Relaxed structures from a DFT study of atomic O adsorbed on Al/Cu-terminated θ-CuAl2(101)

They can include metastable forms and reference structures, such as a clean host or a free molecule. Learned potentials proposed many of the starting structures, and made any amorphous part.

A slab (Al48Cu24O), relaxed in rev-vdW-DF2 with the first 30 atoms held:
73
Lattice="12.0884 0 0 -3.0221 11.6434 0 0 0 20" pbc="T T F"
Al 3.979 2.763 6
Al 10.023 2.763 6
Al 0.957 6.644 6
Al 7.001 6.644 6
Al -2.065 10.525 6
Al 3.979 10.525 6
Cu 0 1.254 6.348
Cu 6.044 1.254 6.348
Cu 3.022 5.135 6.348
Cu 9.066 5.135 6.348
Cu 0 9.016 6.348
Cu 6.044 9.016 6.348
Al 0.957 3.626 6.696
Al 7.001 3.626 6.696
Al 3.979 7.507 6.696
Al 10.023 7.507 6.696
Al 0.957 11.388 6.696
Al 7.001 11.388 6.696
Al 2.065 1.235 7.896
Al 8.11 1.235 7.896
Al -0.957 5.116 7.896
Al 5.088 5.116 7.896
Al 2.065 8.997 7.896
Al 8.11 8.997 7.896
Cu 3.022 3.607 8.244
Cu 9.066 3.607 8.244
Cu 0 7.488 8.244
Cu 6.044 7.488 8.244
Cu 3.022 11.369 8.244
Cu 9.066 11.369 8.244
Al 5.077 2.093 8.591
Al 11.1 2.08 8.591
Al 2.03 5.942 8.593
Al 8.08 5.958 8.597
Al 5.069 9.841 8.609
Al -0.961 9.86 8.575
Al 0.953 3.562 9.745
Al 3.95 7.431 9.725
Al 7.015 11.334 9.733
Al 6.999 3.582 9.775
Al 10.035 7.44 9.751
Al 0.979 11.331 9.754
Cu 3.005 2.048 10.132
Cu 9.094 9.811 10.123
Cu 9.027 2.02 10.162
Cu -0.025 5.918 10.151
Cu 6.013 5.958 10.172
Cu 3.058 9.787 10.199
Al 0.948 0.523 10.497
Al 3.991 4.391 10.507
Al 10.017 4.352 10.511
Al 0.93 8.263 10.515
Al 7.061 8.293 10.451
Al 7.003 0.443 10.551
Al 5.035 2.012 11.647
Al 11.069 1.974 11.672
Al 2.027 5.819 11.677
Al 8.065 5.877 11.651
Al -0.998 9.807 11.66
Al 5.104 9.639 11.881
Cu 9.069 0.374 12.047
Cu 3.014 0.468 12.023
Cu -0.006 4.289 12.028
Cu 9.107 8.196 12.02
Cu 6.048 4.338 12.064
Cu 2.822 8.145 12.059
Al 7.69 2.511 12.341
Al 1.679 2.561 12.338
Al -1.371 6.378 12.345
Al 1.654 10.373 12.321
Al 7.815 10.359 12.294
Al 4.821 6.512 12.401
O 4.763 8.215 12.924

A slab (Al48Cu24O), relaxed in rev-vdW-DF2 with the first 30 atoms held:
73
Lattice="12.0884 0 0 -3.0221 11.6434 0 0 0 20" pbc="T T F"
Al 3.979 2.763 6
Al 10.023 2.763 6
Al 0.957 6.644 6
Al 7.001 6.644 6
Al -2.065 10.525 6
Al 3.979 10.525 6
Cu 0 1.254 6.348
Cu 6.044 1.254 6.348
Cu 3.022 5.135 6.348
Cu 9.066 5.135 6.348
Cu 0 9.016 6.348
Cu 6.044 9.016 6.348
Al 0.957 3.626 6.696
Al 7.001 3.626 6.696
Al 3.979 7.507 6.696
Al 10.023 7.507 6.696
Al 0.957 11.388 6.696
Al 7.001 11.388 6.696
Al 2.065 1.235 7.896
Al 8.11 1.235 7.896
Al -0.957 5.116 7.896
Al 5.088 5.116 7.896
Al 2.065 8.997 7.896
Al 8.11 8.997 7.896
Cu 3.022 3.607 8.244
Cu 9.066 3.607 8.244
Cu 0 7.488 8.244
Cu 6.044 7.488 8.244
Cu 3.022 11.369 8.244
Cu 9.066 11.369 8.244
Al 5.051 2.079 8.603
Al 11.12 2.096 8.583
Al 2.047 5.984 8.571
Al 8.09 5.971 8.579
Al -0.987 9.821 8.574
Al 5.071 9.846 8.582
Al 0.955 3.631 9.723
Al 10.023 7.451 9.743
Al 0.975 11.295 9.736
Al 7.019 3.56 9.755
Al 3.992 7.444 9.75
Al 7.003 11.326 9.767
Cu 9.068 2.024 10.135
Cu -0.017 5.948 10.146
Cu 6.035 5.92 10.14
Cu 3.007 9.787 10.134
Cu 2.952 2.028 10.183
Cu 9.038 9.794 10.162
Al 6.989 0.48 10.499
Al 3.979 4.386 10.485
Al 10.06 4.397 10.473
Al 0.985 8.241 10.485
Al 6.992 8.248 10.497
Al 1.028 0.362 10.55
Al 5.051 2.04 11.629
Al 8.077 5.87 11.63
Al 2.019 5.857 11.65
Al -0.969 9.693 11.656
Al 5.002 9.71 11.651
Al 10.816 2.147 11.933
Cu 3.198 0.385 12.003
Cu 9.006 0.391 12.042
O 0.244 1.171 11.989
Cu -0.003 4.35 12.043
Cu 6.081 4.313 12.022
Cu 3.044 8.143 12.023
Cu 9.068 8.184 12.038
Al 1.562 2.489 12.312
Al -1.345 6.443 12.341
Al 4.687 6.378 12.34
Al 7.693 2.504 12.357
Al 1.692 10.192 12.371
Al 7.61 10.212 12.359

A slab (Al48Cu24O), relaxed in rev-vdW-DF2 with the first 30 atoms held:
73
Lattice="12.0884 0 0 -3.0221 11.6434 0 0 0 20" pbc="T T F"
Al 3.979 2.763 6
Al 10.023 2.763 6
Al 0.957 6.644 6
Al 7.001 6.644 6
Al -2.065 10.525 6
Al 3.979 10.525 6
Cu 0 1.254 6.348
Cu 6.044 1.254 6.348
Cu 3.022 5.135 6.348
Cu 9.066 5.135 6.348
Cu 0 9.016 6.348
Cu 6.044 9.016 6.348
Al 0.957 3.626 6.696
Al 7.001 3.626 6.696
Al 3.979 7.507 6.696
Al 10.023 7.507 6.696
Al 0.957 11.388 6.696
Al 7.001 11.388 6.696
Al 2.065 1.235 7.896
Al 8.11 1.235 7.896
Al -0.957 5.116 7.896
Al 5.088 5.116 7.896
Al 2.065 8.997 7.896
Al 8.11 8.997 7.896
Cu 3.022 3.607 8.244
Cu 9.066 3.607 8.244
Cu 0 7.488 8.244
Cu 6.044 7.488 8.244
Cu 3.022 11.369 8.244
Cu 9.066 11.369 8.244
Al 5.076 2.08 8.602
Al 11.107 2.073 8.615
Al 2.053 5.969 8.59
Al 8.097 5.973 8.581
Al -0.965 9.85 8.594
Al 5.067 9.85 8.591
Al 0.956 3.567 9.747
Al 7.007 3.581 9.749
Al 10.035 7.442 9.747
Al 3.994 7.453 9.745
Al 0.967 11.335 9.785
Al 6.999 11.328 9.765
Cu 3.01 2.033 10.12
Cu 6.045 5.937 10.139
Cu 9.054 9.813 10.14
Cu 9.012 2.042 10.168
Cu 0.002 5.915 10.153
Cu 3.01 9.81 10.15
Al 0.956 0.533 10.524
Al 4.021 4.379 10.467
Al 10.066 4.366 10.518
Al 0.986 8.24 10.484
Al 7.008 8.275 10.497
Al 6.821 0.553 10.619
Al 8.104 5.89 11.631
Al -0.996 9.707 11.619
Al 5.039 9.77 11.64
Al 11.121 2.02 11.71
Al 2.027 5.873 11.684
Cu 9.054 0.443 12.034
Al 4.86 2.182 12.045
Cu 6.106 4.368 12.029
Cu 3.059 8.16 12.02
Cu 9.081 8.2 12.026
Cu 2.985 0.309 12.055
Cu 0.039 4.31 12.067
Al 2.06 3.011 12.343
Al -1.336 6.425 12.344
Al 4.728 6.425 12.341
Al 7.698 10.3 12.341
Al 7.67 2.541 12.366
Al 1.658 10.198 12.367
O 3.388 2.114 13.11

A slab (Al48Cu24O), relaxed in rev-vdW-DF2 with the first 30 atoms held:
73
Lattice="12.0884 0 0 -3.0221 11.6434 0 0 0 20" pbc="T T F"
Al 3.979 2.763 6
Al 10.023 2.763 6
Al 0.957 6.644 6
Al 7.001 6.644 6
Al -2.065 10.525 6
Al 3.979 10.525 6
Cu 0 1.254 6.348
Cu 6.044 1.254 6.348
Cu 3.022 5.135 6.348
Cu 9.066 5.135 6.348
Cu 0 9.016 6.348
Cu 6.044 9.016 6.348
Al 0.957 3.626 6.696
Al 7.001 3.626 6.696
Al 3.979 7.507 6.696
Al 10.023 7.507 6.696
Al 0.957 11.388 6.696
Al 7.001 11.388 6.696
Al 2.065 1.235 7.896
Al 8.11 1.235 7.896
Al -0.957 5.116 7.896
Al 5.088 5.116 7.896
Al 2.065 8.997 7.896
Al 8.11 8.997 7.896
Cu 3.022 3.607 8.244
Cu 9.066 3.607 8.244
Cu 0 7.488 8.244
Cu 6.044 7.488 8.244
Cu 3.022 11.369 8.244
Cu 9.066 11.369 8.244
Al 5.08 2.078 8.597
Al 11.117 2.091 8.574
Al 2.041 5.959 8.583
Al 8.102 5.975 8.588
Al -0.96 9.849 8.586
Al 5.088 9.851 8.63
Al 7.008 3.586 9.741
Al 3.964 7.445 9.715
Al 0.966 3.572 9.755
Al 10.031 7.456 9.774
Al 0.981 11.322 9.768
Al 7.031 11.363 9.761
Cu 3.017 2.05 10.14
Cu -0.016 5.931 10.144
Cu 6.025 5.918 10.127
Cu 9.051 2.053 10.156
Cu 3.06 9.831 10.207
Cu 9.054 9.815 10.154
Al 0.992 0.499 10.503
Al 6.989 0.537 10.476
Al 3.968 4.402 10.504
Al 10.028 4.391 10.505
Al 7.009 8.246 10.457
Al 0.949 8.272 10.51
Al 11.135 2.026 11.623
Al 5.036 2.028 11.677
Al 2.007 5.873 11.67
Al 8.058 5.878 11.668
Al -1.001 9.772 11.67
Al 5.022 9.52 11.821
Cu 3.054 0.444 12.037
Cu 0.023 4.32 12.033
Cu 6.026 4.351 12.029
Cu 2.968 8.159 12.047
Cu 9.097 8.184 12.039
Cu 9.085 0.591 12.056
Al 1.703 2.56 12.344
Al 7.697 2.63 12.324
Al 4.722 6.485 12.312
Al -1.351 6.404 12.358
Al 7.75 10.23 12.417
Al 1.656 10.292 12.363
O 6.045 10.432 12.978
